Calculated properties

tetragonal FeCoPtNi (100) surface (space group I-4m2, No. 119), t_film = 3.7 Å by DFT-HSE06 -> calculated band gap 0.0 eV
tetragonal BaRuRhP2 (100) surface (space group I-4m2, No. 119), t_film = 7.9 Å by DFT-PBEsol -> calculated band gap 0.0 eV